First-principles data

| Compound | Space group | Case | Method | Remark | Result |
|---|---|---|---|---|---|
| gas-phase reaction Zr(NiPr2)(OMe)3 → ZrH(OMe)3 + iPrN=CMe2 | - | - | r2SCAN-D4//PBE0-D3(BJ) | not checked against measurements; the saddle lies below the separated products | ΔH^‡(298 K), single step 142.5 kJ/mol |
| clean TiN(100) | - | reaction [C2H6N]* + Ru(dmbd)(CO)3 → [C2H6N]Ru(dmbd)(CO)2* + CO (Ru(dmbd)(CO)3 = tricarbonyl(2,3-dimethylbutadiene)ruthenium) at a full inhibitor layer of bis(dimethylamino)dimethylsilane (bound by SiMe2(NMe2)2 → SiC4H12N* + C2H6N*; 1.1 per nm²), less one molecule per cell,, 1.78 nm² surface unit cell | r2SCAN+rVV10 | not checked against measurements | reaction energy with the products still adsorbed, referenced to the separated reactants 0.56 eV; net reaction energy with reactants and products at infinite separation 0.85 eV |
| rutile MgF2 | P42/mnm | Ga_Mg | r²SCAN | - | gallium Bader net charge at a total defect charge of +1 2.22 e; gallium Bader net charge at a total defect charge of -1 0.94 e |
| amorphous HfO2 with 6.7×10¹⁴ OH/cm² | - | inhibitor layer of isopropanol (bound by iPrOH + OH* → C3H7O* + H2O), 1.19 nm² surface unit cell | ωB97M-V//r2SCAN+rVV10 | r2SCAN+rVV10 missed its lab check on layers' densities and losses; one patch of a glass that a learned potential made | ΔE_rxn per added molecule, 0 → 0.8 nm⁻² -0.23 eV; ΔE_rxn per added molecule, 0.8 → 1.7 nm⁻² -0.28 eV; ΔE_rxn per added molecule, 1.7 → 2.5 nm⁻² -0.25 eV; ΔE_rxn per added molecule, 2.5 → 3.3 nm⁻² 0.01 eV; ΔE_rxn per added molecule, 3.3 → 4.2 nm⁻² -0.15 eV |
| bond cleavage in gaseous TaClBr4⁻ yielding TaClBr3⁻ and a neutral Br atom | - | - | ωB97M-V//ωB97X-D3(BJ) | not checked against measurements; far from the other functionals | ΔE_diss(0 K) 3.47 eV |
| P substituting for Se in free-standing monolayer 2H-WSe2 | - | - | HSE06 | such values missed their lab check | ε(0/1-) − Ev 0.57 eV; Ec − ε(0/1-) 1.50 eV; (0/-1) charge transition level relative to the vacuum level -4.90 eV |
| CH4 adsorbed on Ru/Si-terminated CsCl-type RuSi(110) | - | - | optB88-vdW//rev-vdW-DF2 | the same calculation in rev-vdW-DF2 missed its lab check on binding energies | harmonic free energy of adsorption at 10 Pa and 200 °C 0.63 eV; harmonic free energy of adsorption at 10 Pa and 300 °C 0.78 eV; harmonic free energy of adsorption at 10 Pa and 400 °C 0.93 eV |
| amorphous Si2N2O functionalized with NH2 at 1.7/nm², OH at 3.4/nm² and NH at 3.4/nm² | - | reaction OH* + aniline → NHPh* + H2O, 1.18 nm² surface unit cell | HSE06-D3(BJ)//r2SCAN+rVV10 | r2SCAN+rVV10 missed its lab check on barriers; its edge-sharing tetrahedra may be unusually reactive; one patch of a glass that a learned potential made; the slab has a lower form | ETS − EIS, with the adsorbed state as initial state (IS) 1.76 eV; transition-state energy relative to the separated reactants 0.86 eV |
| hydroxylated ZrO2(-111) in the monoclinic phase, with 4.5 bridging OH/nm² | - | reaction O-H* + Ru(EtCp)2 → O-Ru(EtCp)* + EtCpH (Ru(EtCp)2 = bis(ethylcyclopentadienyl)ruthenium) at a full inhibitor layer of aniline (bound by aniline + OH* → C6H6N* + H2O; 2.3 per nm²), less one molecule per cell,, 1.33 nm² supercell, gas pressure 10 Pa | transition-state theory on ωB97M-V//r2SCAN+rVV10 | not checked against measurements; an unconfirmed saddle; with estimated vibrations | Arrhenius activation energy for reaction from the adsorbed state (250 °C) 2.85 eV; lg(k/s⁻¹) for the reaction starting from the adsorbed state, 250 °C -15.0; log10 of the back-reaction rate constant in s⁻¹ at 250 °C 8.4; log10 of the fraction of impinging molecules that react at 250 °C -21.1 |
| CH3NC(ads) → CH2NC(ads) + H(ads) on RhAl(110) with mixed Al/Rh termination | - | - | rev-vdW-DF2 | this method missed its lab check; the barrier may be too low, as DFT didn't follow the whole path | forward barrier Ea,fwd, referenced to the adsorbed reactant 1.40 eV |
| gaseous Ag(acac) | - | acac: acetylacetonato | PBE0-D3(BJ) | - | μ 1.22 D; energy of the highest-lying occupied molecular orbital -6.23 eV; calculated HOMO-LUMO energy gap 4.06 eV; ZPE 293.2 kJ/mol; standard molar entropy S°_m(298 K) 406 J/(mol K); harmonic frequency of the mode with the highest IR intensity 1651 cm-1 |
| a-In–Ga–Zn–O with cation ratio In:Ga:Zn = 1:1:4 | - | In atom (with a share of the trapped electrons; neighbours O at 2.15, 2.17, 2.27, 2.36 and 2.53 Å; nearest metal In at 2.90 Å; 3.18 Å from the defect) at interstitial H (charge -1; as a hydroxyl; nearest metals Zn at 2.2 Å, Zn at 2.7 Å, In at 2.7 Å, Zn at 2.7 Å and Zn at 2.8 Å) | r²SCAN | such values missed their lab check, which had only other elements; a learned potential made the glass; it may ionize in a larger cell; metals trap two of the electrons, and in HSE06 such forms are almost never as stable as charge +1 | C_Q(¹¹⁵In) -203 MHz; asymmetry parameter of the nuclear quadrupole interaction 0.72 |
| borosilicate glass with four B to 15 Si (modelled as Si30B8O72) | - | reaction B-O + HF → B-F + H-O of one molecule with one B-O bond, at one 1.36 Å bond picked as typical, with the attacked B bonded to 3 O, and the leaving O to 1 B and 1 Si at an angle of 125° to the bond, before the molecule comes | r2SCAN+rVV10 | the glass is a bond-switching model | q_Bader(attacked B) 2.42 e; net atomic charge of the leaving O from Bader analysis -1.61 e |
| gaseous GaMe(AsH3)⁻ | - | doublet, anion of: (arsine)(methyl)gallium | ωB97X-D3(BJ) | more diffuse functions might bind the anion more; the ion is at best metastable | ZPE correction 1.525 eV |
| a-In–Ga–Zn–O with cation ratio In:Ga:Zn = 4:2:3 | - | O atom (bonded to 1 In, 1 Ga and 2 Zn; to 1 In and 2 Zn without the defect; 3.22 Å from the defect) at an O vacancy holding two H (charge +2; as one H on metal and a hydroxyl; the missing O was bonded to 3 In and 1 Zn; nearest metals In at 2.0 Å, Zn at 2.1 Å, In at 2.3 Å, In at 2.7 Å and Ga at 3.1 Å) | r²SCAN | such values missed their lab check; a learned potential made the glass | ¹⁷O C_Q -1.09 MHz; asymmetry parameter of the nuclear quadrupole interaction 0.57 |
| low-density amorphous structure of InGaZnO4 at 4.75 grams per cubic centimetre | - | O atom (bonded to 2 Ga and 1 Zn; 2.92 Å from the defect) at interstitial H (charge -1; as a hydroxyl; nearest metals Ga at 2.4 Å, Zn at 2.6 Å, In at 2.6 Å, Ga at 3.0 Å and Ga at 3.1 Å) | r²SCAN | such values missed their lab check; a learned potential made the glass; metals trap two of the electrons, and in HSE06 such forms are almost never as stable as charge +1; includes a lasting rearrangement of the glass | ¹⁷O C_Q 3.94 MHz; asymmetry parameter of the nuclear quadrupole interaction 0.63 |